{"compound": "V3Ta2Hf2C7", "space_group": "R3m, rhombohedral", "system": "N(C) (site 5 of 7), 14.3% N", "method": "r2SCAN+SOC", "density of states within about 0.4 eV of the Fermi level [states/eV per atom]": 0.364}
{"compound": "Mo3Ta4", "space_group": "R-3m, rhombohedral", "method": "PBEsol", "remark": "without LO-TO splitting", "highest zone-center phonon [cm⁻¹]": 231}
{"compound": "CoMg2Li9O3", "space_group": "P-3m1, trigonal", "method": "PET-OMat-S (machine-learned potential)", "bulk modulus [GPa]": 39}
{"compound": "CoCa2Si2O7", "space_group": "P-42_1m, tetragonal", "system": "Y(Ca), 1 in 8", "method": "r2SCAN", "net spin moment of the cell [μB]": 11, "largest spin moment on one atom [μB]": 2.378}
{"compound": "W2Nb5Ta", "space_group": "I4/mmm, tetragonal", "method": "r2SCAN", "density of states within about 0.2 eV of the Fermi level [states/eV per atom]": 1.058}
{"compound": "marrite (PbAgAsS3)", "system": "(001) face, 3.6 Å film", "method": "HSE12", "ionization energy [eV]": 5.9}
{"compound": "Cu2Pd5Ti", "space_group": "I4/mmm, tetragonal", "system": "(100) face, 9.8 Å film", "method": "PBEsol", "density of states within about 0.2 eV of the Fermi level [states/eV per atom]": 0.385}
{"compound": "Mg7In2", "space_group": "P-31m", "system": "(10-10) surface, 9.5 Å film", "method": "HSE06", "density of states within about 0.2 eV of the Fermi level [states/eV per atom]": 0.346}
{"compound": "ZrInTlBr6", "space_group": "R3, rhombohedral", "method": "HSE06+BSE", "binding energy of the lowest direct exciton [eV]": 0.769, "energy of the lowest bright exciton [eV]": 2.563}
{"compound": "La3Pt4Ge4", "space_group": "Immm", "system": "neutral Pt interstitial, 33-atom cell", "method": "PBEsol", "density of states within about 0.4 eV of the Fermi level [states/eV per atom]": 0.588}
{"compound": "Al3MnZr3Si2", "space_group": "P-62m, hexagonal", "method": "PBEsol", "elastic constant C33 [GPa]": 242.5, "elastic constant C44 [GPa]": 121.7, "Poisson's ratio (Hill average)": 0.235, "longitudinal speed of sound in a polycrystal [km/s]": 6.992, "transverse speed of sound in a polycrystal [km/s]": 4.117, "elastic Debye temperature [K]": 535.4}
{"compound": "SrBa2S3", "space_group": "P-3m1, trigonal", "system": "(10-10) face, 11.4 Å film", "method": "HSEsol", "theoretical band gap [eV]": 2.1}
{"compound": "SnGeSe3", "space_group": "P21/c", "method": "rev-vdW-DF2", "volume [Å³ per atom]": 27}
{"compound": "Al4InAs2Sb3", "space_group": "Cm, monoclinic", "method": "LDA", "remark": "doubtful", "hole mass (harmonic mean over directions) [m_e]": 0.150}
{"compound": "Mn2AsSb", "space_group": "P-6m2, hexagonal", "method": "LDA", "density of states within about 0.2 eV of the Fermi level [states/eV per atom]": 0.723, "mean Fermi velocity [10⁵ m/s]": 3.529, "spin polarisation near the Fermi level [%]": -13.99, "largest spin moment on one atom [μB]": 3.135}
{"compound": "Be2SeTe", "space_group": "I-42d", "method": "HSE06", "lattice constant a [Å]": 5.391, "lattice constant c [Å]": 10.77, "density [g/cm³]": 4.767, "mean distance to the nearest neighbour [Å]": 2.294, "shortest distance between two atoms [Å]": 2.251}
{"compound": "PtZrSe4", "space_group": "C2/m, monoclinic", "system": "atomically thin sheet, 2 layers", "method": "HSEsol", "ionization energy [eV]": 5.7}
{"compound": "AlAuNiHf", "space_group": "P-3m1, trigonal", "system": "neutral V(Al) (next to 6 Ni), 32-atom cell, from the pure elements", "method": "HSE06", "remark": "doubtful: it includes the strain energy of another functional's geometry", "formation energy [eV]": 3.7}
{"compound": "Al4InAs3Sb2", "space_group": "Cm, monoclinic", "method": "HSE06", "theoretical band gap [eV]": 1.7}
{"compound": "half-Heusler RhScTe", "system": "Ru(Rh), 1 in 8", "method": "HSE06", "theoretical widest gap near the Fermi level [eV]": 0.905, "theoretical gap between filled and empty levels [eV]": 0.000}
{"compound": "Zn2Fe", "space_group": "I4_1/amd, tetragonal", "system": "(001) face, 21.8 Å film", "method": "PBEsol", "mean distance to the nearest neighbour [Å]": 2.548, "distance between the film's outermost nuclei [Å]": 20.32, "shortest distance between two atoms [Å]": 2.485}
{"compound": "InAgBa4", "space_group": "P4/mmm, tetragonal", "method": "rev-vdW-DF2", "density of states within about 0.2 eV of the Fermi level [states/eV per atom]": 1.152}
{"compound": "Cu2YO4", "space_group": "I4_1/a, tetragonal", "method": "optPBE-vdW", "density of states within about 0.4 eV of the Fermi level [states/eV per atom]": 0.386, "spin polarisation near the Fermi level [%]": 25.92, "largest spin moment on one atom [μB]": 0.241}
{"compound": "Cd2SeS", "space_group": "P-4m2", "method": "PBEsol", "remark": "doubtful", "static dielectric constant": 12}
{"compound": "MoW6", "space_group": "Fmmm, orthorhombic", "method": "r2SCAN", "lattice constant a [Å]": 3.164, "lattice constant b [Å]": 4.481, "lattice constant c [Å]": 31.35, "density [g/cm³]": 17.91, "mean distance to the nearest neighbour [Å]": 2.740, "shortest distance between two atoms [Å]": 2.737}
{"compound": "BaBi4O6Cl2", "space_group": "I4/mmm", "system": "I substituting for Cl, 1 in 4", "method": "PBEsol+D3(BJ)", "density of states within about 0.4 eV of the Fermi level [states/eV per atom]": 0.173}
{"compound": "Al7In6", "space_group": "R-3m, rhombohedral", "system": "(10-11) face, 4.8 Å film", "method": "PBEsol", "surface energy [J/m²]": 0.7}
{"compound": "Pt3Ru", "space_group": "P4/mmm, tetragonal", "system": "(110) face, 9.7 Å film", "method": "MS-B86bl", "work function [eV]": 5.4}
{"compound": "CoBaSi2", "system": "film with its surfaces parallel to the (100) planes, about 10 Å thick (on the ordered crystal's own axes)", "method": "SOGGA", "work function [eV]": 3.1}
{"compound": "güggenite (Cu2MgO3)", "system": "F(O) (5-fold site), 8.33% F", "method": "r2SCAN", "density of states within about 0.4 eV of the Fermi level [states/eV per atom]": 0.378}
{"compound": "SnCa3", "space_group": "P6_3/m, hexagonal", "system": "neutral V(Sn), 24-atom cell, Ca-rich", "method": "HSE06", "remark": "doubtful: it includes the strain energy of another functional's geometry", "formation energy [eV]": 1.5}
{"compound": "Ni4Pt3Co2Fe3", "space_group": "Pm, monoclinic", "system": "neutral V(Co) (next to 4 Fe, 2 Ni and 6 Pt), 24-atom cell", "method": "HSE06", "density of states within about 0.4 eV of the Fermi level [states/eV per atom]": 0.291, "spin polarisation near the Fermi level [%]": -27.14, "net spin moment of the cell [μB]": 34.63, "largest spin moment on one atom [μB]": 3.554}